GGA-PBE gives the (11-20) surface of Sc2V (P-6m2) (7.0 Å film) a magnetization M of 0.64 μB/atom.

GGA-PBE gives the RbMnBr3 (10-10) surface (P63/mmc) (6.6 Å film) a magnetization M of 1.00 μB/atom.

GGA-PBEsol predicts that the MnAsO3 (11-20) surface (R3m) (8.2 Å film) has a magnetization M of 0.80 μB/atom.

GGA-PBEsol gives CrBr2 (C2/m) (remark: not the ground state) a magnetization M of 1.33 μB/atom.

GGA-PBEsol predicts that RbFe2As2 (I4/mmm) has a magnetization M of 0.28 μB/atom.

GGA-PBEsol gives the TiIn (11-20) surface (P-6m2) (4.6 Å film) a magnetization M of 0.40 μB/atom.

GGA-PBE gives the CrZn2Te3 (010) surface (Imm2) (6.6 Å film) a magnetization M of 0.67 μB/atom.

GGA-PBEsol predicts that the (110) surface of Fe4Ni (I4/m) (8.8 Å film) has a magnetization M of 2.32 μB/atom.